Simulation summary

At the DFT (PBE) level, CoAg in P-6m2 shows a volume of 14.6 Å³/atom.

At the PBE+U level, MnV<sub>3</sub>Na<sub>4</sub>O<sub>8</sub> in P-1 shows a volume of 11.1 Å³/atom.

According to DFT (PBE), Mo<sub>4</sub>CrZrN<sub>6</sub> in P3m1 has a volume of 10.2 Å³/atom.

At the DFT (PBEsol) level, RbLaAl2Ge2 in Pmm2 shows a volume of 25.6 Å³/atom.